Crystal & System & Functional & Remark & Lower bound on log10 of the ratio of uptake rates, W(110) to Si$_3$N$_4$, at 250 °C & Lower bound on log10 of the ratio of uptake rates, W(110) to Si$_3$N$_4$, at 400 °C & Upper limit of log10 of the uptake rate on W(110) over that on Si$_3$N$_4$ at 250 °C & Upper limit of log10 of the uptake rate on W(110) over that on Si$_3$N$_4$ at 400 °C \\
\hline
bare W(110) versus amorphous Si$_3$N$_4$ with surface densities of 4.3 nm⁻² NH$_2$ and 4.3 nm⁻² NH & initial uptake of WCl5 after the inhibitor acetic acid (100 Pa; a layer with a one-molecule gap in each cell wherever it stays), at 10 Pa precursor & transition-state theory on rev-vdW-DF2//r2SCAN+rVV10 (no better than guessing on published processes) & this method missed its lab check on sticking probabilities; first steps on ideal surfaces, not a film's selectivity; one patch of a glass that a learned potential made; the limits are for a further step that takes 1 s or no time; the slab has a lower form; this approach missed its lab check on selectivity; uptake on Si3N4 is rough; uptake on W(110) is rough & -7.8 & -6.0 & -5.5 & -4.2 \\